{"formula": "Co", "sg": "No. 225", "case": "kink in the [011]-directed step bounding the (100) terrace, unreconstructed, from vicinal (11 -2 1), kink spacing 7.3 Å, terrace width 9.0 Å, averaged over Co atoms with coordination number 10 (cutoff 2.94 Å)", "xc": "PBEsol", "displacement Δz from the ideal bulk site along the outward normal of the vicinal surface [Å]": 0.02, "average bond length change relative to bulk [%]": -0.4, "occupied d-band center relative to the Fermi level [eV]": -2.18, "atomic magnetic moment [μB]": 1.69}
{"formula": "ordinary-density a-SiO2 constructed with a bond-switching algorithm", "case": "one NO molecule, at one cell's bottleneck, in a ring of 9 Si and 9 O atoms, centred 2.1 Å from the nearest atom of the undisturbed glass, closest contact N to O 2.42 Å", "xc": "PBE0-D3(BJ) on r2SCAN+rVV10 geometries", "remark": "not checked against measurements; the glass is a bond-switching model; the search can miss sites where the gas takes an electron or reacts", "permeation activation energy E_P (maximum along the most favorable pathway through the glass, measured from the free gas) [eV]": 0.79, "E_a for diffusion (highest transition state on the easiest route through the glass vs. the most stable site) [eV]": 1.06}
{"formula": "interstitial Rh in amorphous GeS2", "case": "charge q = 0, average of all cells", "xc": "HSE06 on r2SCAN geometries", "remark": "not checked against measurements; a learned potential made the glass; the guest binds to a flaw of the glass in some cells; a lower path may be missing; the glass settles at the lowest site, which raises the barrier", "barrier to diffuse 10 Å from its lowest-energy site [eV]": 2.08}
{"formula": "Ag", "sg": "Fm-3m", "case": "Mn migration by the vacancy mechanism, path: the lowest for long-range travel, on Ag's site, paired with a vacancy of Ag", "xc": "RPBE", "remark": "a rival form or path lies close; the same calculation in PBEsol missed its lab check", "lowest principal value of the elastic dipole difference, saddle point minus orientation-averaged ground state (positive = expansive) [eV]": 0.0, "intermediate principal value of the saddle-point elastic dipole tensor relative to the orientation-averaged ground state (positive = expansive) [eV]": 0.8, "max. principal value of the migration dipole tensor, transition state minus orientational average of the ground state (> 0 for expansion) [eV]": 4.6}
{"formula": "extra Ge atom in hydrogenated amorphous silicon carbide (SiC:H) with 42% H", "case": "net charge 0, mean of per-cell minimum-energy sites", "xc": "DD-PBE0 on r2SCAN geometries", "remark": "not checked against measurements; the glass is a bond-switching model", "dissolution energy with respect to a free Ge atom [eV]": -2.65}
{"formula": "a-GaZnO (Ga:Zn = 2:1)", "case": "Ga atom (bonded to 4 O; 3.76 Å from the defect) at an O vacancy holding one H (charge -1; as H on metal; the missing O was bonded to 2 Ga and 1 Zn; nearest metals Ga at 1.6 Å, Zn at 1.8 Å, Ga at 3.1 Å, Zn at 3.4 Å and Ga at 3.5 Å)", "xc": "HSE06 on r2SCAN geometries", "remark": "such values missed their lab check; a learned potential made the glass; metals trap two of the electrons", "gallium-71 quadrupolar coupling C_Q [MHz]": -8.0}
{"formula": "(Zn, Ti) co-doped layered hexagonal GaN with 8.33% Zn and 8.33% Ti on the cation sites, layers held flat", "case": "in-plane lattice fixed to that of wurtzite (0001) at -2% biaxial strain, one Ga40Zn4Ti4N48 special quasirandom structure", "xc": "r2SCAN+rVV10", "effective coordination number of Ga": 3.0, "mean Ga bond length [Å]": 1.820, "effective coordination number of Zn": 3.0, "mean Zn bond length [Å]": 1.863, "effective coordination number of Ti": 3.5, "mean Ti bond length [Å]": 1.866}
{"formula": "tin-oxo resist model compound Sn(CH3)2(OH)-OSn(OH)2CH3 undergoing Sn–O cleavage by HCl in aqueous medium", "case": "3 additional explicit water molecules, 1 M preassociated etchant, incoming ligand binds to the metal first", "xc": "ωB97M-V/SMD//B3LYP-D4", "remark": "this method missed its lab check; the vibrations don't confirm a saddle; includes the metal's uptake of water; the metal may hold too few waters; forms with a further bridge, which can be much lower, were left out", "ΔE‡_el (separated reactants → TS1, Sn-Cl bond formation) [kJ mol⁻¹]": -101.4}
{"formula": "4H-SiC", "sg": "No. 186", "case": "Ag-for-Si substitution, 4H polytype, charge -1, spin 1, on the hexagonal site of Si, about C3v symmetry, nucleus: Si with 4 C at 1.81 to 1.90 Å, 3.31 Å from the atom with the most spin, mean of 3 alike", "xc": "HSE06", "remark": "the isotropic part lacks core polarization", "isotropic hyperfine constant a(²⁹Si) [MHz]": -4.25, "anisotropic ²⁹Si hyperfine constant b (A∥ = a + 2b) [MHz]": -0.47}
{"formula": "clean (111) surface of aluminum", "case": "surface Al atom (bonded to 4 Al, and to C of the adsorbate; 0.4 Å above the adsorbate-free surface's top heavy atom; one of 2 alike) beside the adsorbed product of the step Et* → CH2=CH2* + H* (earlier: Et is adsorbed alone), coverage 0.91 × 10¹⁴ cm⁻²", "xc": "r2SCAN+rVV10", "remark": "the product may have lower forms", "shortest Al–Al bond [Å]": 2.76, "max. Al-Al bond distance [Å]": 2.93, "distance from surface Al to the bonded C atom of the adsorbate [Å]": 2.04}
{"formula": "transition state of the gas-phase abstraction Ta((CH3)3CN)(N(CH3)2)3 + CH3 → Ta(CH3C(CH2)(CH3)N)(N(CH3)2)3 + CH4", "case": "doublet-state reaction", "xc": "ωB97X-D3(BJ)", "imaginary frequency magnitude [cm-1]": 1842, "q_Hirshfeld (first reactant fragment) [e]": 0.03, "net spin population on the first reactant fragment": 0.52}
{"formula": "elementary step Si3H8* → SiH3SiH2SiH2* + H* on Mo3Si(110) (Si termination) with CO pre-adsorbed at 3.0 per nm²", "case": "periodic surface cell of 1.35 square nanometres", "xc": "rev-vdW-DF2", "Si-H bond length in the transition state (breaking bond) [Å]": 2.32, "magnitude of the imaginary vibrational wavenumber at the saddle point, slab kept rigid [cm-1]": 536, "q_ads(TS), net Bader charge [e]": -0.48, "zero-point energy correction to the forward activation energy [eV]": -0.05}
{"formula": "polar Pca2₁ phase of ZrO2 with 9.38 cat.% Sc and 9.38 cat.% V", "case": "stress-free, single Zr26Sc3V3O64 special quasirandom structure, collective polarization reversal through the nonpolar tetragonal intermediate", "xc": "r2SCAN+rVV10", "anion switching displacement relative to the cations (mean) [Å]": 0.451, "effective charge per anion over the polarization reversal path [e]": -1.99}
{"formula": "single Pb adatom on monolayer MoSe2", "xc": "PBEsol", "remark": "the same calculation in r2SCAN+rVV10 missed its lab check on barriers", "hopping diffusion barrier E_hop along the lowest-barrier direction [eV]": 0.099}
{"formula": "pristine AlN(10-10)", "case": "etch step *AlCl + HCl(g) → *AlCl-Cl + H (on 1 N), where Cl is shared with Al (HCl splitting its H-Cl bond; once the site has reacted with 1 HCl), lateral cell size: 0.93 nm²", "xc": "r2SCAN+rVV10", "remark": "the molecule first splits at other atoms; the saddle covers only a later part of the step; so low a frequency is only rough", "lower bound on the wavenumber of the unstable (imaginary) mode at the TS [cm-1]": 47}
{"formula": "wurtzite InN", "sg": "No. 186", "case": "Hf-for-In substitution, q = +1, n_def = 1 × 10²⁰ cm⁻³, no scattering by free carriers", "xc": "HSE06 (partly with r2SCAN force constants) + T-matrix and Boltzmann transport", "remark": "the same calculation in r2SCAN missed its lab check on dopants that give free carriers", "mean phonon-defect scattering rate τ⁻¹ at 0.5 THz from the mass perturbation V_M alone [ns⁻¹]": 0.0057, "mean phonon-defect scattering rate τ⁻¹ at 1 THz from the mass perturbation V_M alone [ns⁻¹]": 0.10, "mean phonon-defect scattering rate τ⁻¹ at 1.5 THz from the mass perturbation V_M alone [ns⁻¹]": 0.68, "mean phonon-defect scattering rate τ⁻¹ at 2 THz from the mass perturbation V_M alone [ns⁻¹]": 3.5, "mean phonon-defect scattering rate τ⁻¹ at 3 THz from the mass perturbation V_M alone [ns⁻¹]": 20, "mean phonon-defect scattering rate τ⁻¹ at 4 THz from the mass perturbation V_M alone [ns⁻¹]": 14}